We ran DFT-r2SCAN on CrB-type scandium monosilicide (Cmcm, orthorhombic) and found that its ZPE-induced relative change in equilibrium volume is 0.59 % of volume, its average atomic volume at 300 K is 18.28 Å³ per atom, its theoretical density at a temperature of 300 K is 3.32 g cm⁻³, its static bulk modulus is 106 GPa, its bulk modulus B at 0 K is 104 GPa and its bulk modulus B at 300 K is 102 GPa. When it is measured, the density is 3.363 g/cm³ (X-ray).
We ran DFT-r2SCAN on Fe5SiB2 (I4/mcm, tetragonal) and found that its ZPE-induced relative change in equilibrium volume is 0.66 % of volume, its average atomic volume at 300 K is 9.98 Å³ per atom, its theoretical density at a temperature of 300 K is 6.84 g cm⁻³, its static bulk modulus is 204 GPa, its bulk modulus B at 0 K is 199 GPa and its bulk modulus B at 300 K is 197 GPa.